Calculated properties

compound	case	theory	shortest Cl-Al distance from the solute [Å]	shortest Cl-Ir distance from the solute [Å]	Bader charge of the Cl solute [e]	Voronoi volume of the Cl solute [Å³]
Cl substituting for Ir at the Σ3 (112)[11̄0] symmetric tilt grain boundary in IrAl with the CsCl structure	most stable site, one solute atom per 0.88 nm²	DFT (r2SCAN)	2.29	2.30	-0.95	14.8